Calculated properties

CH3 adsorbed on Si/Ti-terminated C54-TiSi2(131) (axes a < b < c); optB88-vdW//rev-vdW-DF2 (remark: the same calculation in rev-vdW-DF2 missed its lab check on binding energies); ΔG of adsorption at 200 °C and a pressure of 10 Pa, harmonic adsorbate model: -1.03 eV; ΔG of adsorption at 300 °C and a pressure of 10 Pa, harmonic adsorbate model: -0.79 eV; ΔG of adsorption at 400 °C and a pressure of 10 Pa, harmonic adsorbate model: -0.55 eV
cyclo[CH$_2$CH$_2$CH$_2$CH$_2$CH$_2$] adsorbate on the Si-terminated (112) facet of tetragonal MoSi$_2$; r²SCAN+rVV10//rev-vdW-DF2 (remark: the same calculation in rev-vdW-DF2 missed its lab check on binding energies); ΔG of adsorption at 200 °C and a pressure of 10 Pa, harmonic adsorbate model: 0.71 eV; ΔG of adsorption at 300 °C and a pressure of 10 Pa, harmonic adsorbate model: 0.94 eV; ΔG of adsorption at 400 °C and a pressure of 10 Pa, harmonic adsorbate model: 1.16 eV
Al(iPr-amd)(C$_2$H$_5$)$_2$* on the mixed Al/Ni termination of NiAl(110), iPr-amd: N,N'-diisopropylacetamidinate; optB88-vdW//rev-vdW-DF2 (remark: the same calculation in rev-vdW-DF2 missed its lab check on binding energies); ΔG of adsorption at 200 °C and a pressure of 10 Pa, harmonic adsorbate model: 0.31 eV; ΔG of adsorption at 300 °C and a pressure of 10 Pa, harmonic adsorbate model: 0.61 eV; ΔG of adsorption at 400 °C and a pressure of 10 Pa, harmonic adsorbate model: 0.91 eV
AlBr$_3$* on Mo(111); rev-vdW-DF2 (remark: this method missed its lab check on binding energies; some starts fell apart, so it may be short-lived); ΔG of adsorption at 200 °C and a pressure of 10 Pa, harmonic adsorbate model: -2.87 eV; ΔG of adsorption at 300 °C and a pressure of 10 Pa, harmonic adsorbate model: -2.60 eV; ΔG of adsorption at 400 °C and a pressure of 10 Pa, harmonic adsorbate model: -2.35 eV